Calculated properties

DFT (PBEsol) run on Ag₂ZnGa₂S₅ (Cm), -1.5% biaxial strain in (001), no Poisson relaxation finished: mean electron effective mass = 0.14 m_e
rev-vdW-DF2 run on HfZr₂S₅Te (P1), ε_biax = +1% in the (001) plane (remark: doubtful) finished: mean electron effective mass = 0.61 m_e